1. SiO2(101) (α-cristobalite, 4.9 single silanols/nm²), band of the Si-O stretch of OH bonded to Si (mixed with the bend of OH bonded to Si; motion of the slab's own bonds; the lower in wavenumber of 2 such; one mode per cell) at the reacting site before the step O-MoOCl3* + H → O-MoOCl2* + HCl (earlier: MoOCl4 binds at O-H and loses Cl as HCl), slab model with a cell area of 1.6 nm²: rev-vdW-DF2 (remark: such values missed their lab check in r2SCAN+rVV10; less sure, as it couples to atoms that were held) vibrational frequency in the harmonic approximation 850 cm^-1